Simulation summary

tetragonal HoAgTe2 (P-421m), electrons in the conduction band | HSE06 hybrid DFT | Seebeck coefficient (1e+18 cm⁻³ doping, 900 K) -667 μV/K | Seebeck coefficient (1e+19 cm⁻³ doping, 900 K) -469 μV/K | Seebeck coefficient (1e+20 cm⁻³ doping, 900 K) -278 μV/K | Seebeck coefficient (1e+21 cm⁻³ doping, 900 K) -126 μV/K
rhombohedral TlSbF6 (R-3m), electrons in the conduction band | r²SCAN+SOC | Seebeck coefficient (1e+18 cm⁻³ doping, 300 K) -580 μV/K | Seebeck coefficient (1e+19 cm⁻³ doping, 300 K) -383 μV/K | Seebeck coefficient (1e+20 cm⁻³ doping, 300 K) -195 μV/K | Seebeck coefficient (1e+21 cm⁻³ doping, 300 K) -61 μV/K
TiSnO4 (I41md) | r2SCAN meta-GGA | n (E ⊥ c) 2.264 | nc 2.416
Sr2InGaS5 (Cmc21), electrons | HSE06+SOC | Seebeck coefficient (1e+18 cm⁻³ doping, 600 K) -556 μV/K | Seebeck coefficient (1e+19 cm⁻³ doping, 600 K) -360 μV/K | Seebeck coefficient (1e+20 cm⁻³ doping, 600 K) -181 μV/K | Seebeck coefficient (1e+21 cm⁻³ doping, 600 K) -64 μV/K
hexagonal MgS (P63mc) | r2SCAN meta-GGA | average frequency weighted by the Mg partial VDOS 261 cm^-1 | average frequency weighted by the S partial VDOS 237 cm^-1
cubic Sm3Au3Bi4 (I-43d) | r²SCAN+rVV10 | phonon free energy at 50 K 15 meV atom⁻¹ | phonon free energy at 100 K 6 meV atom⁻¹ | phonon free energy at 200 K -26 meV atom⁻¹ | phonon free energy at 298 K -71 meV atom⁻¹ | phonon free energy at 600 K -251 meV atom⁻¹ | phonon free energy at 1000 K -551 meV atom⁻¹
columbite-type NiV2O6, at 300 K | r²SCAN+U | frequency at which the normalised accumulated lattice thermal conductivity reaches 50% 81 cm^-1 | frequency at which the normalised accumulated lattice thermal conductivity reaches 90% 215 cm^-1
BaSrZn2O2Se2 (P3m1) | r2SCAN meta-GGA | u_rms of Ba along c at 298 K 0.116 Å | root mean square atomic displacement (Ba, ⊥ c, 298 K) 0.095 Å | u_rms of Sr along c at 298 K 0.110 Å | root mean square atomic displacement (Sr, ⊥ c, 298 K) 0.091 Å | u_rms of Zn along c at 298 K 0.098 Å | root mean square atomic displacement (Zn, ⊥ c, 298 K) 0.114 Å
RbAuCl4 (C2/c) | r²SCAN+rVV10 | one-dimensional rms displacement of Rb atoms at 298 K 0.183 Å | one-dimensional rms displacement of Au atoms at 298 K 0.149 Å | one-dimensional rms displacement of Cl atoms at 298 K 0.182 Å
tetragonal Hf2Pd2GaSb (I-42d) | r2SCAN meta-GGA | mean Hf on-site force constant 175 N/m | mean Pd on-site force constant 169 N/m | mean Ga on-site force constant 108 N/m | mean Sb on-site force constant 172 N/m
monoclinic Mg2Pt3O8 (C2/m), electrons in the conduction band | HSE06+SOC | Seebeck coefficient (1e+18 cm⁻³ doping, 300 K) -667 μV/K | Seebeck coefficient (1e+19 cm⁻³ doping, 300 K) -469 μV/K | Seebeck coefficient (1e+20 cm⁻³ doping, 300 K) -277 μV/K | Seebeck coefficient (1e+21 cm⁻³ doping, 300 K) -109 μV/K
rhombohedral MgNiO3 (R-3), at 300 K | r²SCAN+U | κL along a 28 W/(m·K) | lattice contribution to the b-axis thermal conductivity 28 W/(m·K) | κL,c 20 W/(m·K)